First-principles data

monoclinic C3Hf2Ta2 (space group C2/m), compare: mixture
functional: LDA against the same mixture relaxed again
formation energy with respect to competing phases (LDA): 10 meV/atom

trigonal In2Mg2Se5 (space group P-3m1), compare: mixture
functional: LDA against the same mixture relaxed again
formation energy with respect to competing phases (LDA): -3 meV/atom

monoclinic OSc3Zr (space group Cm), compare: mixture
functional: LDA against the same mixture relaxed again
formation energy with respect to competing phases (LDA): -20 meV/atom

ZrSi2-type HfSi2, compare: mixture
functional: LDA against the same mixture relaxed again
formation energy with respect to competing phases (LDA): -66 meV/atom

Hf2AlN MAX phase (space group P63/mmc), compare: mixture
functional: LDA against the same mixture relaxed again
formation energy with respect to competing phases (LDA): 4 meV/atom

palmierite-type Ba3Nb2O8 (space group R-3m), compare: mixture
functional: LDA against the same mixture relaxed again
formation energy with respect to competing phases (LDA): 74 meV/atom

hexagonal Ge2InNi3 (space group P6/mmm), compare: mixture
functional: LDA against the same mixture relaxed again
formation energy with respect to competing phases (LDA): -5 meV/atom

rhombohedral Mo6NdTe8 (space group R-3), compare: mixture
functional: LDA against the same mixture
formation energy with respect to competing phases (LDA): 36 meV/atom

triclinic Al3Ca3N5 (space group P-1), compare: mixture
functional: LDA against the same mixture relaxed again
formation energy with respect to competing phases (LDA): 1 meV/atom

monoclinic Al2Ge2O7 (space group C2/c), compare: mixture
functional: LDA against the same mixture relaxed again
formation energy with respect to competing phases (LDA): 68 meV/atom